Calculated properties

| formula | space group | case | theory | remark | result |
|---|---|---|---|---|---|
| SrSn3Ti4O12 | Amm2 | -0.5% uniaxial strain parallel to [010] | PBEsol | - | strain-induced change in total energy 0.117 meV per atom; uniaxial stress (tension positive) -0.631 GPa |
| SnPb4S2Te3 | I4mm | (001)-plane biaxial strain: +1.6% | r2SCAN | - | strain-induced change in total energy 5.709 meV per atom; average in-plane stress (tensile positive) 1.756 GPa |
| Cd3MgS2Te2 | Pmm2 | +1.6% biaxial strain in the (100) plane | PET-OMat-S+D3(BJ) (machine-learned potential) | - | strain-induced change in total energy 3.247 meV per atom; average in-plane stress (tensile positive) 1.131 GPa |
| Li7Mg5Ni4Ag2 | Cm | +1% (001) biaxial strain, out-of-plane dimension fixed | PET-OMAD-S (machine-learned potential) | - | strain-induced change in total energy 1.092 meV per atom; average in-plane stress (tensile positive) 1.156 GPa |
| CaCd2P2 | P-3m1 | -1% biaxial strain in the (0001) plane | PBEsol | - | strain-induced change in total energy 2.311 meV per atom; average in-plane stress (tensile positive) -1.538 GPa |
| LiAg2TaSe4 | I-4 | -3% uniaxial strain parallel to [100] | r2SCAN | - | strain-induced change in total energy 1.761 meV per atom; uniaxial stress (tension positive) -0.698 GPa |
| MoCuAl2 | P4/mmm | (100)-plane biaxial strain: +2.4% | PET-MAD-S 1.6 (machine-learned potential) | - | strain-induced change in total energy 8.152 meV per atom; average in-plane stress (tensile positive) 3.330 GPa |
| Ta7Mo | I4/mmm | (001)-plane biaxial strain: +1.5% | EAM (force field) | - | strain-induced change in total energy 5.879 meV per atom; average in-plane stress (tensile positive) 3.557 GPa |
| W3MoO12 | Pmmm | +1.6% (010) biaxial strain, out-of-plane dimension fixed | vdW-DF | - | strain-induced change in total energy 11.40 meV per atom; average in-plane stress (tensile positive) 7.724 GPa |
| NaCu2VS4 | P-42m | +1.2% uniaxial strain parallel to [110] | PBEsol | - | strain-induced change in total energy 0.458 meV per atom; uniaxial stress (tension positive) 0.571 GPa |
| MnFeCo2Ni | Fmm2 | -1.2% biaxial strain in the (001) plane | SevenNet-0 (machine-learned potential) | doubtful: it relaxed to a cell whose proportions differ from the given one's by over 8% | strain-induced change in total energy 6.551 meV per atom; average in-plane stress (tensile positive) -8.552 GPa |
| Pt3Al | Pm-3m | +2% biaxial strain in the (111) plane | r2SCAN | doubtful | strain-induced change in total energy 14.78 meV per atom |
| MnFe6Co | P4/mmm | +1.5% uniaxial deformation along [001], cell otherwise fixed | MEAM (force field) | - | strain-induced change in total energy 1.946 meV per atom; uniaxial stress (tension positive) 3.473 GPa |
| CrIr7 | Fm-3m | +3% biaxial strain in the (111) plane, other dimensions held | PET-OMat-S (machine-learned potential) | - | strain-induced change in total energy 56.39 meV per atom; average in-plane stress (tensile positive) 19.57 GPa |
| Mg4Zn4S7Se | P3m1 | (10-10)-plane biaxial strain: -3% | MACE-MPA-0 (machine-learned potential) | - | strain-induced change in total energy 12.56 meV per atom; average in-plane stress (tensile positive) -3.021 GPa |
| CuAu-ordered Ga2PAs | P-4m2 | (001)-plane biaxial strain: -1% | LDA | - | strain-induced change in total energy 1.776 meV per atom; average in-plane stress (tensile positive) -1.376 GPa |
| Pb7SnSe8 | Fm-3m | (001)-plane biaxial strain: -1% | r2SCAN-L | - | strain-induced change in total energy 2.617 meV per atom; average in-plane stress (tensile positive) -1.437 GPa |
| Zr2TaS5Te | Cm | (001)-plane biaxial strain: -0.5% | HSE06+D3(BJ) | - | strain-induced change in total energy 0.518 meV per atom; average in-plane stress (tensile positive) -0.709 GPa |
| monoclinic ZrO2 | P21/c | -1.5% uniaxial strain along [001] | r2SCAN | - | strain-induced change in total energy 1.498 meV per atom; uniaxial stress (tension positive) -2.341 GPa |
| PbZn3SSe3 | Pmm2 | +1% uniaxial strain parallel to [010] | r2SCAN | - | strain-induced change in total energy 0.192 meV per atom; uniaxial stress (tension positive) 0.234 GPa |
| Fe6InSb | P4/mmm | +3.6% (001) biaxial strain, out-of-plane dimension fixed | PBEsol | - | strain-induced change in total energy 27.50 meV per atom; average in-plane stress (tensile positive) 8.851 GPa |
| zinc-blende CdSe | F-43m | +2.4% biaxial strain in the (110) plane, other dimensions held | bond-order (force field) | - | strain-induced change in total energy 11.46 meV per atom; average in-plane stress (tensile positive) 2.637 GPa |
| Pb7SnS6Se2 | C2/m | (100)-plane biaxial strain: -1.5% | PET-OMAD-S (machine-learned potential) | - | strain-induced change in total energy 2.085 meV per atom; average in-plane stress (tensile positive) -0.846 GPa |
| Na5AgAs2S8 | Pm | +1.5% uniaxial deformation along [010], cell otherwise fixed | PBEsol | - | strain-induced change in total energy 0.456 meV per atom; uniaxial stress (tension positive) 0.562 GPa |